Calculated properties

formula, symmetry, system, method, remark, result
Ni4Cu7Ga, P63, (0001) surface, r2SCAN, "on the NiCuGa side of (0001), with the saddle 0.18 eV below the gas", "Ea(H2(g) dissociative adsorption, r2SCAN) 0 eV"
InHf2ZrS6, Cm, (001) surface, r2SCAN, "on the second side of (001), next to S and Zr", "Ea(H2(g) dissociative adsorption, r2SCAN) 2.17 eV; adsorption energy ΔE_ads of H2 dissociated into neighboring fragments, calculated with r2SCAN 1.98 eV; energy of the H2 dissociation transition state with the r2SCAN functional 2.17 eV"